Calculations on the (100) surface of Au4Cu4In [I4/m] (4.0 Å film) with DFT-r2SCAN yield a nearest-neighbor distance averaged over all atoms of 2.499 Å, a film thickness measured between the outermost atomic centers of 3.064 Å and a minimum distance between any two atoms of 2.318 Å.
With DFT-PBEsol, we obtain for a (10-10)-cut slab of Li3LaAs2 (thickness ~11 Å, Na replacing the outermost Li atoms) a nearest-neighbor distance averaged over all atoms of 2.668 Å, a thickness excluding van der Waals radii of 11.24 Å and a nearest-neighbour separation between a substitutional atom and the host film of 2.790 Å.
With DFT-r2SCAN, we obtain for trigonal La2Pd6Zn(10-11) surface [P-3m1, trigonal] (film 7.6 angstroms in thickness) a nearest-neighbor distance averaged over all atoms of 2.619 Å, a film thickness measured between the outermost atomic centers of 6.621 Å and a minimum distance between any two atoms of 2.478 Å.
With DFT-PBEsol, we obtain for wolframite NiWO4(110) surface (film 3.5 angstroms in thickness) (remark: not the ground state) a nearest-neighbor distance averaged over all atoms of 1.878 Å, a film thickness measured between the outermost atomic centers of 2.325 Å and a minimum distance between any two atoms of 1.878 Å.
With DFT-r2SCAN, we obtain for the (010) surface of Sr2Ni2As2N [C2/m] (9.9 Å film) a nearest-neighbor distance averaged over all atoms of 2.158 Å, a film thickness measured between the outermost atomic centers of 8.262 Å and a minimum distance between any two atoms of 1.711 Å.
Calculations on orthorhombic Hf4RhPd(100) surface [Cmmm, orthorhombic] (film 4.6 angstroms in thickness) with DFT-r2SCAN yield a nearest-neighbor distance averaged over all atoms of 2.637 Å, a film thickness measured between the outermost atomic centers of 2.269 Å and a minimum distance between any two atoms of 2.570 Å.
Calculations on the (10-10) surface of Sc3Rh4Zn [R-3m] (3.8 Å film) with DFT-r2SCAN yield a nearest-neighbor distance averaged over all atoms of 2.514 Å, a film thickness measured between the outermost atomic centers of 2.850 Å and a minimum distance between any two atoms of 2.354 Å.
With DFT-r2SCAN, we obtain for orthorhombic RbVO3(010) surface [Pbcm, orthorhombic] (film 5.7 angstroms in thickness) a nearest-neighbor distance averaged over all atoms of 1.935 Å, a film thickness measured between the outermost atomic centers of 4.887 Å and a minimum distance between any two atoms of 1.633 Å.
With r²SCAN+D3(BJ), we obtain for a freestanding sheet of monoclinic Sb2S3 [P21/m, monoclinic] (2-layer stack) a nearest-neighbor distance averaged over all atoms of 2.516 Å, a thickness excluding van der Waals radii of 8.553 Å and an average layer-to-layer distance of 5.529 Å.
Calculations on a freestanding sheet of monoclinic Hf3Zr2S5Se5 [Cm, monoclinic] (2-layer stack) with r²SCAN+D3(BJ) yield a nearest-neighbor distance averaged over all atoms of 2.580 Å, a thickness excluding van der Waals radii of 9.320 Å and an average layer-to-layer distance of 6.080 Å.
With DFT-r2SCAN, we obtain for hexagonal CaAg2In(10-10) surface [P63/mmc, hexagonal] (film 4.1 angstroms in thickness) a nearest-neighbor distance averaged over all atoms of 2.862 Å, a film thickness measured between the outermost atomic centers of 2.649 Å and a minimum distance between any two atoms of 2.806 Å.
Calculations on a sheet of LiCdI3 [C2/m] (2 layers) with HSE06+D3 yield a nearest-neighbor distance averaged over all atoms of 2.806 Å, a thickness excluding van der Waals radii of 22.03 Å and an average layer-to-layer distance of 11.94 Å.
Calculations on the (101) surface of AuGaSe2 [I-42m] (15.4 Å film) with DFT-HSE06 yield a nearest-neighbor distance averaged over all atoms of 2.407 Å, a film thickness measured between the outermost atomic centers of 14.71 Å and a minimum distance between any two atoms of 2.298 Å.
Calculations on monoclinic CeRuSn(001) surface [C2/m, monoclinic] (film 14.4 angstroms in thickness) with DFT-r2SCAN yield a nearest-neighbor distance averaged over all atoms of 2.382 Å, a film thickness measured between the outermost atomic centers of 12.70 Å and a minimum distance between any two atoms of 2.139 Å.
With DFT-PBEsol, we obtain for trigonal CuSnSb(11-20) surface [P3m1, trigonal] (film 8.1 angstroms in thickness) a nearest-neighbor distance averaged over all atoms of 2.596 Å, a film thickness measured between the outermost atomic centers of 5.965 Å and a minimum distance between any two atoms of 2.541 Å.
Calculations on tetragonal MgAg2TiS4(100) surface [I-4, tetragonal] (film 5.6 angstroms in thickness) with DFT-HSE06 yield a nearest-neighbor distance averaged over all atoms of 2.318 Å, a film thickness measured between the outermost atomic centers of 4.379 Å and a minimum distance between any two atoms of 2.251 Å.